CrNi2B4 in Immm / r²SCAN / reflectivity at 450 nm 48 % / reflectivity at 550 nm 51 % / reflectivity at 633 nm 52 % / reflectivity at 650 nm 52 %
Ba2Zn3Al4Ge in P-4m2 / r²SCAN / reflectivity at 450 nm 57 % / reflectivity at 550 nm 54 % / reflectivity at 633 nm 57 % / reflectivity at 650 nm 57 %